Calculated properties

formula	space group	system	method	remark	result
CoSi2	Fm-3m	cleavage through a sheet of S on Si sites in the (111) plane, fluorite-type structure, 2.05 S per nm² or 1 per 4 primitive cells of the plane, neutral cell, cut between atomic planes 1.53 Å apart, with Si outermost on both sides	DFT-r2SCAN	not checked against measurements	rigid ΔW_sep per S atom (doped minus pure crystal) -1.89 eV; σ_max of the rigid traction–separation curve 26.5 GPa; relative change in cohesive strength (peak traction) vs. the pure crystal -13.8 %
corundum (Al₂O₃)	-	Pd-for-Al substitution, charge 0, spin 1/2, about C1 symmetry, nucleus: O with 3 Al at 1.83 to 1.97 Å and 1 Pd at 1.98 Å, 1.98 Å from the atom with the most spin	r2SCAN on HSE06 geometries	in a test radical the isotropic part was over 25% off the all-electron value	¹⁷O Fermi contact term -14.4 MHz; ¹⁷O dipolar hyperfine coupling T (A∥ = a_iso + 2T) -3.19 MHz
Re	P6₃/mmc, hexagonal	interstitial N, N at its preferred site, with 6 Re in its coordination shell	DFT-r2SCAN	-	ħω_min of the three N normal modes (frozen host) 70 meV; second-lowest of the three local vibrational mode energies of N (host atoms fixed) 75 meV; highest vibrational mode energy ħω of N (host atoms fixed) 75 meV
the aqueous cleavage of the Al-As bond of AlCl2(H2O)-AsH2 (a cluster model of AlAs) by OH⁻	-	3 further explicit waters, etchant at 1 mol/L, hydrolysis	ωB97M-V/SMD//B3LYP-D4	this method missed its lab check; includes the metal's uptake of water; the metal may hold too few waters	electronic energy of the reactant complex relative to the isolated reactants -148.5 kJ/mol; electronic energy of the first transition state relative to the separated reactants (Al-As breaks) -107.7 kJ/mol; electronic energy of the intermediate relative to the separated reactants (with the bond broken and no new group other than water on the metal) -128.8 kJ/mol; TS2 electronic energy (H transfer, vs. free reactants) -124.3 kJ/mol; electronic energy of the post-reaction complex with respect to the separated reactants -209.0 kJ/mol
amorphous InGaZnO_x (In/Ga/Zn molar ratio 3/2/1)	-	In atom (bonded to 6 O; 2.56 Å from the defect) at interstitial H (charge +1; as a hydroxyl; nearest metals Ga at 2.5 Å, In at 2.6 Å, Ga at 2.6 Å, In at 2.7 Å and In at 2.8 Å)	DFT-r2SCAN	not checked against measurements; a learned potential made the glass; without the cell's charged background, about 0.2 eV higher per unit of positive charge; with the core hole its sign may differ	In 1s XPS binding energy shift (initial-state approximation) referenced to the mean of all In sites in the defect-free film -0.51 eV; initial-state contribution to the In 1s binding energy shift, referenced to the same atom with no defect present 0.17 eV
gaseous PH2	-	name: phosphorus dihydride	binary-encounter-Bethe (BEB) theory on G0W0 levels//ωB97X-D3(BJ)	not checked against measurements	10 eV total electron ionisation (EI) cross-section 0.0142 Å²; 12 eV total electron ionisation (EI) cross-section 0.305 Å²; 15 eV total electron ionisation (EI) cross-section 1.08 Å²; 20 eV total electron ionisation (EI) cross-section 2.30 Å²; 30 eV total electron ionisation (EI) cross-section 3.85 Å²; 50 eV total electron ionisation (EI) cross-section 4.73 Å²
gas-phase VOCl₃ + AlI₃ ligand-exchange product complex before dissociation into VOCl₂I and AlClI₂	-	singlet spin state	ωB97X-D3(BJ)	-	Al–Cl distance (bond formed in the reaction) 2.11 Å; Mayer bond order (MBO) of the Al–Cl bond created during the reaction 1.14
IrO₂ (iridium oxide)	P4₂/mnm, tetragonal	vacancy-mediated Ge diffusion, Ir-site substitutional–vacancy pair, vacancy also on the Ir site	RPBE on r2SCAN geometries	not checked against measurements; activation energies built on it missed their lab check	energy barrier for migration parallel to [1-10] 4.10 eV; upper bound on the migration barrier for three-dimensional diffusion 4.10 eV; E_saddle,max (solute hops) − E_min (solute–vacancy pair) 2.79 eV
diamond (111) (H-terminated apart from the reacting site)	-	reaction BH3(g) → BH2* + H* (dissociative adsorption) at two neighbouring top atoms (bare C and bare C), periodic surface cell, 0.88 nm²	rev-vdW-DF2//r2SCAN+rVV10	not checked against measurements; a structure isn't fully relaxed; its electronic state is in doubt	reaction energy relative to the separated reactants -3.95 eV
ordinary Hf–O bond near the interface between the HfO₂ film and the Si(001) surface	-	1.7 Å into the amorphous HfO2 from interface 1, the upper (001) face of Si against HfO2, total charge 0, reaction: among the atoms of Hf-O + HF, a step that breaks Si-O, O-Hf, O-H and Hf-F and forms Si-F, O-H and O-Hf	RPBE + transition-state theory with a kT/h prefactor	one path at one site in one model; a more direct path may be much lower; an end point may not be fully relaxed; not checked against measurements	log10(kf/s⁻¹) with zero-point energy correction at 125 °C -15.3; log10(kf/s⁻¹) with zero-point energy correction at 400 °C -3.6; log10 of the reverse-reaction rate per second with zero-point vibrational energy correction, 125 °C 2.6; log10 of the reverse-reaction rate per second with zero-point vibrational energy correction, 400 °C 7.1
CHCHCCHCHCO adsorbed on the Rh(100) surface	-	-	rev-vdW-DF2	-	net adsorbate charge (Bader partitioning of the electron density) -0.90 e; work function change upon adsorption at one adsorbate per 1.16 nm² -0.60 eV; ω_max of the adsorbate (harmonic) 3025 cm^-1
excess helium atom in a-Ti₃₅Al₁₅N₅₀	-	mean over cells, most stable site half filled in equilibrium with ideal He gas	RPBE on rescaled r2SCAN geometries	not checked against measurements; the glass itself settled at a site, which makes this unsure; a most stable site has a host atom moved to another place, and a lower one may have been missed; a learned potential made the glass	log10 of the gas pressure in bar at 25 °C 19.6; log10 of the gas pressure in bar at 100 °C 16.8; log10 of the gas pressure in bar at 400 °C 11.8
(2×1) Si₀.₅Ge₀.₅(100) with one fluorine atom chemisorbed on each atom of the surface dimers	-	etch step (*Si)GeF3 + HF(g) → *SiH + GeF4(g) (HF breaking the last Ge-Si back bond; once the site has reacted with 2 F2), at the Ge that starts bonded to F at 1.70, F at 1.76, F at 1.76, F at 2.27 and Si at 2.37 Å, whose 2.37 Å bond breaks, 1.22 nm² cell	transition-state theory on RPBE//r2SCAN+rVV10	r2SCAN+rVV10 missed its lab check on barriers; one random arrangement of the alloy	log10 reaction rate (s⁻¹ per free site, from gas, 1 Torr, 25 °C) -31.1; log10 reaction rate (s⁻¹ per free site, from gas, 1 Torr, 250 °C) -16.7; log10 reaction rate (s⁻¹ per free site, from gas, 1 Torr, 600 °C) -8.9
Ta-Al compound TaAl₃	I4/mmm, tetragonal	D0₂₂-type, [1-10] shear on (110), only the resolved shear stress nonzero	DFT-r2SCAN	past the first instability in r2SCAN	Ta-Al bond length (most elongated bond of this type) under a shear strain of 17.5% 3.009 Å; Ta-Al bond length (most elongated bond of this type) under a shear strain of 18.8% 3.021 Å; Ta-Al bond length (most elongated bond of this type) under a shear strain of 21% 3.041 Å; Ta-Al bond length (most elongated bond of this type) under a shear strain of 24.5% 3.073 Å
H elimination from adsorbed cyclo[CH(SiH₂)CHCHCHCH] to cyclo[CH(SiH)CHCHCHCH]* and H* on the tetragonal MoSi₂(110) surface terminated by both Mo and Si	-	-	harmonic transition-state theory on optB88-vdW//rev-vdW-DF2	the same calculation in rev-vdW-DF2 missed its lab check on barriers	200 °C forward rate constant, log10(k/s⁻¹) 10.8; 300 °C forward rate constant, log10(k/s⁻¹) 11.3; 400 °C forward rate constant, log10(k/s⁻¹) 11.6; log10 of the reverse rate constant in s⁻¹ at 300 °C, per site at unit coverages 11.2
ZnTe	F-43m	Co on Zn's site, net spin 3 μB at charge 0 and 2 μB at charge -1	HISS	such values missed their lab check	relaxation energy in charge state 0, from the equilibrium geometry of charge state -1 0.16 eV; S (q = 0, from the q = -1 geometry) 11; effective harmonic phonon energy of the q = 0 potential energy curve in the 0/-1 configuration coordinate diagram 13 meV; relaxation energy in charge state -1, from the equilibrium geometry of charge state 0 0.16 eV; S (q = -1, from the q = 0 geometry) 11; effective harmonic phonon energy of the q = -1 potential energy curve in the 0/-1 configuration coordinate diagram 13 meV
trigonal Te	-	substitutional Bi	r2SCAN+rVV10	-	bismuth Bader net charge at a total defect charge of -1 0.47 e
reaction MoH2(EtCp)2* → MoH(EtCp)2* + H* on Mo(110) precovered with 1.7 (EtCp) per nm²	-	cell cross-section 1.75 nm^2	rev-vdW-DF2	this method missed its lab check on clean surfaces' barriers; an adsorbate's ring lies on the surface, and has nearly left its metal	activation energy (Ea) relative to the adsorbed reactant state 0.18 eV
SiH₃CH₃ adsorbed on the silicon-terminated (112) face of tetragonal WSi₂ already covered with 16.9 fluorine atoms per square nanometer	-	cell cross-section 1.24 nm^2	RPBE//rev-vdW-DF2	the same calculation in rev-vdW-DF2 missed its lab check on clean surfaces; the surface itself rearranges; the layer rearranges into a lower form than its reference; the layer has a lower arrangement that the search missed; may include a further rebuilding of the surface	adsorption energy, with more negative values meaning stronger binding 0.20 eV; adsorption energy penalty vs. the clean surface (positive = weaker binding) 0.05 eV
Ni(CH3C(O)CHC(CH2)O) adsorbed on Al-terminated NiAl(100)	-	-	RPBE//rev-vdW-DF2	the same calculation in rev-vdW-DF2 missed its lab check	formation energy taking Ni(s), CH₄(g), H₂O(g) and H₂(g) as the reference states 3.89 eV
Al₀.₂₅Ga₀.₇₅As grown pseudomorphically on GaAs(001)	-	Ga atom (bonded to 3 As at 2.46 to 2.51 Å and 1 Ga at 2.49 Å; bonded to the added Ga; 6.5 Å into the Al0.25Ga0.75As from the interface) at Ga on As's site (charge -1; spin moment 1 μB; 4.9 Å into the Al0.25Ga0.75As from the interface) in a stack	r2SCAN ΔSCF on HSE06 geometries	atoms' shifts narrowly missed their lab check; one small model of the interface; the alloy is an ordered stand-in; the mean of any spin-split line; not converged with the cell's size; includes this model's interface dipole	Ga 2p CLS vs. the mean BE in the defect-free GaAs interior -0.78 eV
near-surface diffusion of N away from the bulk in Ni/Si-terminated NiSi(010)	-	cell convention b < a < c, N, 1.7 nm⁻², most stable site with depth d ≤ 2.15 Å → most stable site on the surface	BEEF-vdW + harmonic transition-state theory on rescaled rev-vdW-DF2 geometries and vibrations	not checked against measurements; a host atom moved far off its site; metastable, as a structure with a displaced host atom lies lower; a whole plane shifted sideways, so it may depend on the slab's size	log10 k (k in s⁻¹) at 200 °C 12.1; log10 k (k in s⁻¹) at 300 °C 12.3; log10 k (k in s⁻¹) at 400 °C 12.4
amorphous SiO2 with 4.1 Si-CH3 per nm²	-	recoil ejection of Si from the surface, kick along the outward normal to the Si atom, which has 4 Si-O bonds to the surface and lies 5.60 Å below the highest atom, 1.45 nm² cell at 0 K, one trajectory after a recoil of 28.22 eV	r2SCAN molecular dynamics	a learned potential made the glass	maximum attractive force on the departing Si atom 12.28 eV/Å; upward displacement of the Si atom at maximum force 0.63 Å; trajectory angle to the surface normal upon detachment of the silicon 16 deg; lateral kinetic energy of the Si atom as it clears the surface 0.09 eV; substrate kinetic energy as the silicon atom escapes from the surface 4.07 eV; Δr_max of the slab atoms as the ejected Si comes clear 1.78 Å
the reaction AlH(CH3)2* + RuCl4* → AlH(CH3)2Cl* + RuCl3* on Al/Ru-terminated RuAl(110)	-	-	harmonic transition-state theory on optB88-vdW//rev-vdW-DF2	the same calculation in rev-vdW-DF2 missed its lab check on barriers; close to its periodic image, so may depend on the cell's size; the barrier may be too low, as DFT didn't follow the whole path	log10(kf/s⁻¹) at 200 °C, per site at unit coverages 3.6; log10(kf/s⁻¹) at 300 °C, per site at unit coverages 5.2; log10(kf/s⁻¹) at 400 °C, per site at unit coverages 6.3; log10 of the reverse rate constant in s⁻¹ at 300 °C, per site at unit coverages 12.2